| Crystal | Symmetry | System | Functional | Result |
|---|---|---|---|---|
| TaNbCuAl3 | R3m | - | DFT (PBEsol) | lowest optical-branch frequency at the BZ center (negative for an imaginary mode) 122.7 cm^-1 |
| tetragonal Lu₂PdAg | P4/mmm | - | DFT (PBEsol) | lowest optical-branch frequency at the BZ center (negative for an imaginary mode) 69.93 cm^-1 |
| rock-salt TaC | - | biaxial ε∥ = -0.5%, (110) plane | PET-OMat-S (machine-learned potential) | lowest optical-branch frequency at the BZ center (negative for an imaginary mode) 517.3 cm^-1 |
| tetragonal BaSrPF | P4/nmm | - | r2SCAN+D4 | lowest optical-branch frequency at the BZ center (negative for an imaginary mode) 32.58 cm^-1; mean high-frequency relative permittivity 5.420; direction-averaged n(0) 2.328 |